First-principles data

compound, space group, functional, result
Fe2 Ga2 Ge3, Amm2, r2SCAN meta-GGA, ρ 6.27 g/cc; E_compound − E_competing phases 80 meV per atom; E_coh 3.79 eV atom⁻¹; DOS at the Fermi level 0.32 per eV per atom
Pr2B4O8ICl, P1, r²SCAN+rVV10, ρ 4.50 g/cc; E_compound − E_competing phases 38 meV per atom
Cr1 Li1 O2, Fd-3m, r²SCAN+U, ρ 4.34 g/cc
Fe1 Ge3 Mn3, Cmc21, r2SCAN meta-GGA, ρ 6.92 g/cc; E_compound − E_competing phases 59 meV per atom; E_coh 3.81 eV atom⁻¹; DOS at the Fermi level 0.35 per eV per atom
Sc4ZrN2, C2/m, r2SCAN meta-GGA, ρ 4.22 g/cc; E_compound − E_competing phases 25 meV per atom; E_coh 5.72 eV atom⁻¹; DOS at the Fermi level 0.50 per eV per atom
Pd5 V1, C2/m, r2SCAN meta-GGA, ρ 10.98 g/cc; E_compound − E_competing phases 21 meV per atom; E_coh 4.40 eV atom⁻¹; DOS at the Fermi level 0.84 per eV per atom
Bi1 O5 Y2, P1, r²SCAN+rVV10, ρ 6.77 g/cc; E_compound − E_competing phases 20 meV per atom; E_coh 6.10 eV atom⁻¹
La3CuS5, P63/mcm, rev-vdW-DF2, ρ 5.34 g/cc; E_compound − E_competing phases 45 meV per atom
Ag1 F30 Fe9 Ni1, P-1, r²SCAN+U, ρ 3.68 g/cc; E_compound − E_competing phases 15 meV per atom
Ru1 Si1 Ti2, Cmc21, r2SCAN meta-GGA, ρ 6.35 g/cc; E_compound − E_competing phases 198 meV per atom; E_coh 5.74 eV atom⁻¹; DOS at the Fermi level 0.43 per eV per atom
B1 Fe1 Nb1, P-62m, r2SCAN meta-GGA, ρ 7.94 g/cc; E_compound − E_competing phases 62 meV per atom; E_coh 6.27 eV atom⁻¹; DOS at the Fermi level 0.40 per eV per atom
MoCo3Ni3, R3, r2SCAN meta-GGA, ρ 9.43 g/cc; E_compound − E_competing phases 94 meV per atom; E_coh 4.76 eV atom⁻¹; DOS at the Fermi level 0.67 per eV per atom
As3 Mn7, P4/nmm, r²SCAN+rVV10, ρ 6.77 g/cc; E_compound − E_competing phases 7 meV per atom; E_coh 3.68 eV atom⁻¹; DOS at the Fermi level 0.42 per eV per atom
NiHf2O5, Pc, r²SCAN+U, ρ 8.85 g/cc; E_compound − E_competing phases 50 meV per atom
VNi8As2, Immm, DFT (PBEsol), ρ 8.83 g/cc; E_compound − E_competing phases 46 meV per atom; DOS at the Fermi level 0.70 per eV per atom
Ba4 O9 Sb2, C2/c, r2SCAN meta-GGA, ρ 6.29 g/cc; E_compound − E_competing phases 40 meV per atom; E_coh 5.03 eV atom⁻¹